Simulation summary

We ran r²SCAN on Mn4ZnSiC2 (P-6m2) and found that its bulk modulus is 169 GPa.
When MgNi2O4 (I41/a) is calculated with r2SCAN+U, the bulk modulus is 177 GPa.